Computed values

When a Cl atom (bonded to Ga, and to Ir of the surface) of intact adsorbed GaCl3 on Ir(111), with a quarter layer of O in fcc hollows (2×2) (coverage 0.98 per nm²) is calculated with r2SCAN+rVV10 (remark: at best metastable, as a reacted form is lower), the length of the Cl–Ga bond is 2.30 Å, the bond length between adsorbate Cl and surface Ir is 2.44 Å and the vertical position with respect to the top non-H surface atom prior to adsorption is 1.2 Å.